DFT results

According to SCAN, ScInAlGaO6 (Cm) (remark: doubtful: it includes the strain energy of another functional's geometry) has a mixing enthalpy with respect to Cm In2AlGaO6 and Cm Sc2AlGaO6 of 5.191 meV atom⁻¹.